the reaction Al(N(CH3)2)2* → Al(N(CH3)2)* + N(CH3)2* on RuAl(110) was studied in non-spin-polarized r2SCAN+rVV10//rev-vdW-DF2 in VASP (remark: the same calculation in rev-vdW-DF2 missed its lab check; these minima needn't be the lowest), where its activation barrier of the forward step, referenced to the local minimum just before the saddle point equals 0.250 eV and its transition-state energy relative to the local minimum just after it on the reaction path equals 0.401 eV.
the reaction Al(MeCp)Cl2* → AlCl2* + (MeCp)* on D023-ZrAl3(110) was studied in non-spin-polarized r2SCAN+rVV10//rev-vdW-DF2 in VASP (remark: the same calculation in rev-vdW-DF2 missed its lab check; these minima needn't be the lowest), where its activation barrier of the forward step, referenced to the local minimum just before the saddle point equals 0.117 eV and its transition-state energy relative to the local minimum just after it on the reaction path equals 0.085 eV.